Computed values

Crystal  Space group  Functional  Result
CaZnMn(AsO4)2(OH)·H2O  P1  r2SCAN+U  average Bader volume per Ca atom 12.2 Å3; average Bader volume per Zn atom 8.7 Å3; average Bader volume per Mn atom 7.9 Å3; average Bader volume per H atom 1.2 Å3; average Bader volume per As atom 7.6 Å3; average Bader volume per O atom 14.0 Å3
CaRh2In9  P6/mmm  r2SCAN meta-GGA  ε″ (interband, 0.5 eV) 29; ε″ (interband, 0.75 eV) 35; ε″ (interband, 1 eV) 36; ε″ (interband, 1.25 eV) 46; ε″ (interband, 1.5 eV) 54; ε″ (interband, 2 eV) 30
C10H8Cl4N2Zn  P-1  r2SCAN+rVV10  nearest-neighbour H–C distance 1.08 Å; nearest-neighbour N–C distance 1.34 Å; dNN(C–C) 1.38 Å; nearest-neighbour C–Cl distance 1.72 Å; nearest-neighbour N–Zn distance 2.03 Å; nearest-neighbour Zn–Cl distance 2.21 Å
Sr2AgBr5  C2/c  r2SCAN+rVV10  nearest-neighbour Ag–Br distance 2.80 Å; nearest-neighbour Sr–Br distance 3.05 Å